{"compound": "C3 I1 N1", "space_group": "#11", "system": "at 1.5 GPa", "method": "LDA", "volume [Å³ per atom]": 17}
{"compound": "AgCuTl2Te4", "space_group": "I-4", "method": "GGA-PBEsol", "shear modulus (Hill average) [GPa]": 14.23, "Young's modulus (Hill average) [GPa]": 38.45, "elastic constant C11 [GPa]": 53.84, "elastic constant C12 [GPa]": 37.62, "elastic constant C13 [GPa]": 37.27, "elastic constant C33 [GPa]": 55.65}
{"compound": "K3 Na2 P2 Rb1", "space_group": "#156", "method": "HSE06", "density [g/cm³]": 2.049, "mean distance to the nearest neighbour [Å]": 3.229, "lattice constant a [Å]": 5.232, "lattice constant c [Å]": 10.62, "mean distance from the P site to its 3 nearest neighbours [Å]": 3.021}
{"compound": "Ge3 Pd1 Sr1", "space_group": "#42", "method": "r²SCAN", "density of states within about 0.4 eV of the Fermi level [states/eV per atom]": 0.323}